cleavage of Al(C2H5)Cl* into Al(C2H5)* + Cl* on a D0₂₃ ZrAl3(110) slab terminated by Al / rev-vdW-DF2 / Al-Cl separation at the saddle point for the dissociating bond: 3.21 Å / imaginary frequency of the transition state (magnitude, rigid slab): 52 cm^-1 / q_ads(TS), net Bader charge: -0.81 e / ΔZPE‡ (forward): -0.01 eV